| crystal | space group | theory | remark | result |
|---|---|---|---|---|
| rhombohedral Cs2Ge2O3 | R-3m, No. 166 | DFT-PBEsol | - | c13 5.01 GPa; c33 30.60 GPa; c44 10.60 GPa; νH 0.203; vL (polycrystal) 3.477 km s⁻¹; polycrystalline transverse sound velocity 2.122 km s⁻¹ |
| rhombohedral SrPdZnGa | R3m, No. 160 | DFT-PBEsol | - | c13 22.87 GPa; c33 79.49 GPa; c44 12.91 GPa; unscreened plasma energy averaged over polarisation directions 4.691 eV; basal-plane Drude plasma energy ħω_p 5.466 eV; ħω_p,c 2.502 eV |
| tetragonal NaAgCaSnS4 | I-4, No. 82 | DFT-PBEsol | - | c13 37.52 GPa; c33 38.91 GPa; c44 13.21 GPa; νH 0.406; vL (polycrystal) 3.961 km s⁻¹; polycrystalline transverse sound velocity 1.574 km s⁻¹ |
| trigonal BaMgAg2V2O8 | P-3, No. 147 | HSE12s | - | c13 56.84 GPa; c33 120.9 GPa; c44 35.38 GPa; νH 0.318; vL (polycrystal) 5.102 km s⁻¹; polycrystalline transverse sound velocity 2.637 km s⁻¹ |
| tetragonal ZrPtO4 | I41md, No. 109 | DFT-PBEsol | - | c13 203.2 GPa; c33 365.0 GPa; c44 82.03 GPa; νH 0.353; vL (polycrystal) 6.317 km s⁻¹; polycrystalline transverse sound velocity 3.012 km s⁻¹ |
| MgZn2Sc2O6 | R3m | DFT-PBEsol | - | c13 90.18 GPa; c33 223.6 GPa; c44 47.71 GPa; νH 0.341; vL (polycrystal) 7.179 km s⁻¹; polycrystalline transverse sound velocity 3.524 km s⁻¹ |
| tetragonal Ba4Se3Te | I4/mmm, No. 139 | DFT-PBEsol | - | c13 12.35 GPa; c33 89.80 GPa; c44 14.13 GPa; νH 0.263; vL (polycrystal) 3.582 km s⁻¹; polycrystalline transverse sound velocity 2.033 km s⁻¹ |
| tetragonal Mg4GeS5 | I4, No. 79 | DFT-r2SCAN | - | c13 33.92 GPa; c33 139.0 GPa; c44 47.62 GPa; νH 0.215; vL (polycrystal) 6.840 km s⁻¹; polycrystalline transverse sound velocity 4.121 km s⁻¹ |
| rhombohedral BaMgC2O6 | R-3, No. 148 | DFT-HSE06 | - | c13 47.48 GPa; c33 74.24 GPa; c44 21.87 GPa; νH 0.312; vL (polycrystal) 5.635 km s⁻¹; polycrystalline transverse sound velocity 2.945 km s⁻¹ |
| rhombohedral CuSc2O | R3m, No. 160 | DFT-PBEsol | - | c13 82.96 GPa; c33 194.5 GPa; c44 40.96 GPa; νH 0.329; vL (polycrystal) 5.995 km s⁻¹; polycrystalline transverse sound velocity 3.027 km s⁻¹ |
| tetragonal TiPt2Ag | I4/mmm, No. 139 | DFT-HSE06 | - | c13 176.2 GPa; c33 311.4 GPa; c44 113.0 GPa; νH 0.321; vL (polycrystal) 4.712 km s⁻¹; polycrystalline transverse sound velocity 2.422 km s⁻¹ |
| trigonal LiTlS | P3m1, No. 156 | DFT-PBEsol | - | c13 10.95 GPa; c33 15.84 GPa; c44 4.77 GPa; νH 0.311; vL (polycrystal) 2.154 km s⁻¹; polycrystalline transverse sound velocity 1.128 km s⁻¹ |
| Pt2AgB | P-3m1 | DFT-PBEsol | - | c13 176.1 GPa; c33 223.5 GPa; c44 69.63 GPa; unscreened plasma energy averaged over polarisation directions 5.280 eV; basal-plane Drude plasma energy ħω_p 4.796 eV; ħω_p,c 6.136 eV |
| tetragonal TaPt | P4/nmm, No. 129 | DFT-r2SCAN | - | c13 189.1 GPa; c33 354.0 GPa; c44 130.2 GPa; νH 0.336 |
| WC-type RuB | - | DFT-PBEsol | - | c13 177.6 GPa; c33 763.2 GPa; c44 176.6 GPa; νH 0.256; vL (polycrystal) 7.957 km s⁻¹; polycrystalline transverse sound velocity 4.559 km s⁻¹ |
| trigonal Pb4CdSnTe6 | P-3m1, No. 164 | DFT-PBEsol | - | c13 36.90 GPa; c33 66.35 GPa; c44 27.65 GPa; νH 0.304; vL (polycrystal) 3.076 km s⁻¹; polycrystalline transverse sound velocity 1.631 km s⁻¹ |
| rhombohedral AsSeCl | R3m, No. 160 | rev-vdW-DF2 | - | c13 12.34 GPa; c33 35.65 GPa; c44 8.23 GPa; νH 0.274 |
| tetragonal Zr2AgGa | P4/mmm, No. 123 | SOGGA | - | c13 104.0 GPa; c33 178.8 GPa; c44 85.19 GPa; νH 0.327; vL (polycrystal) 4.756 km s⁻¹; polycrystalline transverse sound velocity 2.410 km s⁻¹ |
| rhombohedral HfSeH2 | R-3m, No. 166 | rVV10 | - | c13 14.31 GPa; c33 62.30 GPa; c44 12.84 GPa; νH 0.267 |
| Li6S2Se | I4/mmm | DFT-PBEsol | - | c13 19.54 GPa; c33 79.81 GPa; c44 31.91 GPa; νH 0.188; vL (polycrystal) 6.141 km s⁻¹; polycrystalline transverse sound velocity 3.806 km s⁻¹ |
| Hf2WIn | P4/mmm | HISS | - | c13 104.4 GPa; c33 192.5 GPa; c44 70.16 GPa; νH 0.295; vL (polycrystal) 4.168 km s⁻¹; polycrystalline transverse sound velocity 2.249 km s⁻¹ |
| tetragonal Na2SrAsF | P4/mmm, No. 123 | DFT (LDA) | - | c13 14.65 GPa; c33 99.06 GPa; c44 24.68 GPa; νH 0.204; vL (polycrystal) 4.905 km s⁻¹; polycrystalline transverse sound velocity 2.990 km s⁻¹ |
| trigonal CsLiZnO2 | P3m1, No. 156 | DFT-PBEsol | - | c13 33.69 GPa; c33 155.0 GPa; c44 30.46 GPa; νH 0.264; vL (polycrystal) 4.756 km s⁻¹; polycrystalline transverse sound velocity 2.693 km s⁻¹ |
| RbPbSbCl6 | P312 | DFT-PBEsol | - | c13 8.73 GPa; c33 9.80 GPa; c44 5.38 GPa; νH 0.351; vL (polycrystal) 2.264 km s⁻¹; polycrystalline transverse sound velocity 1.086 km s⁻¹ |
| tetragonal Ba2MgTe2Cl2 | I4/mmm, No. 139 | DFT-PBEsol | - | c13 21.65 GPa; c33 56.68 GPa; c44 6.22 GPa; vL (polycrystal) 3.276 km s⁻¹ |
| tetragonal Ti3Rh2Pd | P4/mmm, No. 123 | DFT-PBEsol | - | c13 178.6 GPa; c33 251.3 GPa; c44 60.87 GPa; maximum local spin moment 0.106 μ_B; unscreened plasma energy averaged over polarisation directions 4.467 eV; basal-plane Drude plasma energy ħω_p 4.631 eV |
| rhombohedral Cd2InN | R-3m, No. 166 | DFT-PBEsol | - | c13 48.63 GPa; c33 98.16 GPa; c44 26.91 GPa; unscreened plasma energy averaged over polarisation directions 5.110 eV; basal-plane Drude plasma energy ħω_p 5.588 eV; orientationally averaged ρλ figure of merit 14.76 10⁻¹⁶ Ω m² |
| Sc2ZnO4 | R3m | DFT-PBEsol | - | c13 98.28 GPa; c33 235.9 GPa; c44 53.86 GPa; νH 0.342; vL (polycrystal) 7.468 km s⁻¹; polycrystalline transverse sound velocity 3.658 km s⁻¹ |
| rhombohedral Sc4In2AlN7 | R3m, No. 160 | DFT-PBEsol | - | c13 100.8 GPa; c33 413.7 GPa; c44 112.2 GPa; νH 0.243; vL (polycrystal) 8.176 km s⁻¹; polycrystalline transverse sound velocity 4.766 km s⁻¹ |
| MnNiPdSe6 | P312 | rVV10 | not the ground state | c13 34.43 GPa; c33 55.37 GPa; c44 13.84 GPa; maximum local spin moment 2.829 μ_B; νH 0.319 |
| CaCoSn | P4/nmm | DFT-PBEsol | - | c13 37.18 GPa; c33 90.45 GPa; c44 20.54 GPa; maximum local spin moment 0.571 μ_B; νH 0.279; vL (polycrystal) 4.146 km s⁻¹ |
| Co2Ni2GeSi | P4mm | DFT-PBEsol | - | c13 160.5 GPa; c33 346.5 GPa; c44 39.57 GPa; maximum local spin moment 0.360 μ_B; νH 0.388 |